Simulation summary

HSE06 gives a (110)-oriented thortveitite-type In2Ge2O7 surface (terminated by 2 O over In, from the bulk band edges) an electron affinity (EA) of 4.94 eV.
r2SCAN predicts that the (100) surface of Ag2SiS3 (space group P21/c) (ending in Ag over S, from the bulk band edges) has an electron affinity (EA) of 3.88 eV.
r²SCAN+U gives a (010)-oriented BaMn2O3 surface (space group Immm) (terminated by BaMn2O3 over BaMn2O3, from the bulk band edges) an electron affinity (EA) of 1.73 eV.
r²SCAN+rVV10 gives a (0001)-oriented Cs2CeCl6 surface (space group P-3m1) (terminated by Cs over 3 Cl, from the bulk band edges) an electron affinity (EA) of 5.36 eV.
HSE06 gives the (101) surface of La2O2Te (space group I4/mmm) (ending in La over O, from the bulk band edges) an electron affinity (EA) of 0.27 eV.
HSE06 gives a (011)-oriented surface of wilhelmkleinite (ZnFe2(AsO4)2(OH)2) (terminated by 0.5 H (out of OH) over half a plane of O, half a plane of Zn, half a plane of O, OH0.5 (out of OH), FeO, H, O, O, As, O, O, O, Fe and O, from the bulk band edges) an electron affinity (EA) of 3.88 eV.
HSE06 gives a (101)-oriented Cu2AlBS4 surface (space group I-4) (terminated by Cu over S, from the bulk band edges) an electron affinity (EA) of 3.01 eV.
r2SCAN gives a (111)-oriented SrCa5O6 surface (space group C2/m) (terminated by Ca2O2 over Ca2O2, from the bulk band edges) an electron affinity (EA) of 0.39 eV.
HSE06 predicts that the (101) surface of Ba2AgTeO6 (space group I4/m) (ending in O over Ba, O and O, from the bulk band edges) has an electron affinity (EA) of 4.92 eV.
HSE06 gives a (100)-oriented cubic perovskite SrGeO3 surface (terminated by SrO over GeO2, from the bulk band edges) an electron affinity (EA) of 2.27 eV.
r2SCAN gives a (010)-oriented surface of open-framework Si (Si24) (terminated by half a plane of Si over Si and Si, from the bulk band edges) an electron affinity (EA) of 3.92 eV. Experimentally, Si (diamond, Fd-3m) has an electron affinity of 4.1 eV (300 K).
HSE06 gives a (001)-oriented beta-BiTaO4 surface (terminated by O over Bi, O, O, Ta and O, from the bulk band edges) an electron affinity (EA) of 2.58 eV.
r²SCAN+rVV10 predicts that a (100)-oriented C3H6MnN4O4 surface (space group Pca21) (terminated by half a plane of H over O, from the bulk band edges) has an electron affinity (EA) of 2.13 eV.
r2SCAN gives a (31-2)-oriented SrRuO3 surface (space group C2/m) (terminated by SrRuO3 over SrRuO3, from the bulk band edges) an electron affinity (EA) of 2.93 eV.
HSE06 gives the (100) surface of Hg2Cd2ZnSe5 (space group I-4m2) (ending in Hg2Cd2ZnSe5 over Hg2Cd2ZnSe5, from the bulk band edges) an electron affinity (EA) of 5.16 eV.
r2SCAN predicts that a (001)-oriented MnTiVSe2S2 surface (space group Cm) (terminated by Se over V, from the bulk band edges) has an electron affinity (EA) of 5.12 eV.
HSE06 gives a (010)-oriented SnP4O11 surface (space group Cmce) (terminated by Sn over 2 O, from the bulk band edges) an electron affinity (EA) of 1.73 eV.
r2SCAN predicts that a (001)-oriented ZnGa2SiAs4 surface (space group I-42m) (terminated by half a plane of Ga over 2 As, from the bulk band edges) has an electron affinity (EA) of 3.51 eV.
HSE06 gives a (001)-oriented α-Gd2Si2O7 surface (terminated by O over 2 O, from the bulk band edges) an electron affinity (EA) of 1.96 eV.
r2SCAN predicts that a (11-20)-oriented MgTiF6 surface (space group R-3) (terminated by half a plane of F over half a plane of F and F, from the bulk band edges) has an electron affinity (EA) of 5.35 eV.
HSE06 gives the (0001) surface of K2IrF6 (space group P-3m1) (ending in K over 3 F, from the bulk band edges) an electron affinity (EA) of 4.54 eV.
HSE06 gives a (110)-oriented Ag2HgSiS4 surface (space group I-42m) (terminated by half a plane of Ag over S, from the bulk band edges) an electron affinity (EA) of 5.27 eV.
r²SCAN+U predicts that the (010) surface of ZnVO3 (space group Cmcm) (ending in O over ZnV, from the bulk band edges) has an electron affinity (EA) of 4.50 eV.
r2SCAN predicts that a (001)-oriented ordered Ge0.3125Si0.6875 surface (space group P1) (terminated by Ge over Si, Ge and Ge, from the bulk band edges) has an electron affinity (EA) of 4.05 eV.
r2SCAN gives a (20-1)-oriented Cu2Ga2SeS3 surface (space group C2) (terminated by S over Ga, from the bulk band edges) an electron affinity (EA) of 4.27 eV.
HSE06 gives a (10-10)-oriented ordered Mg0.125Zn0.875O surface (space group P3m1) (terminated by Zn2O2 over MgZnO2, from the bulk band edges) an electron affinity (EA) of 4.30 eV.
HSE06 predicts that the (11-20) surface of KNaTeO3·3H2O (space group P31c) (ending in H over O (out of O3H), H, O (out of OH) and H, from the bulk band edges) has an electron affinity (EA) of 0.77 eV.
HSE06 gives a (10-2)-oriented BaCaVO(PO4)2 surface (space group P21/c) (terminated by Ba over O, from the bulk band edges) an electron affinity (EA) of 1.60 eV.
r2SCAN predicts that a (10-10)-oriented SrMg5P4 surface (space group P-3m1) (terminated by half a plane of Mg2P2 over half a plane of Mg2P2 and SrMg, from the bulk band edges) has an electron affinity (EA) of 3.60 eV.
r2SCAN gives the (10-17) surface of Ba6SnNb4O18 (space group R-3m) (ending in BaO over O, BaO, BaO and Ba, from the bulk band edges) an electron affinity (EA) of 0.83 eV.
HSE06 gives a (10-1)-oriented M'-YTaO4 surface (terminated by O over O and YTa, from the bulk band edges) an electron affinity (EA) of 2.38 eV.
r2SCAN predicts that the (110) surface of BeSiAsP (space group Cc) (ending in half a plane of As over Be, from the bulk band edges) has an electron affinity (EA) of 3.75 eV.